Computed values

B3LYP-D4/C-PCM with no outer waters gives [WO3(C2H4O2)(H2O)]2- in aqueous media (distorted octahedral, singlet, ligand bound by 2 alcohol O; ligand, in any protonation state: ethylene glycol) a shortest bond length from W to the ligand's alcohol O of 2.066 Å, a longest bond length from W to the ligand's alcohol O of 2.081 Å, a shortest W=O bond length of 1.775 Å, a longest W=O_oxo separation of 1.800 Å and a W–OH2 bond length of 2.715 Å.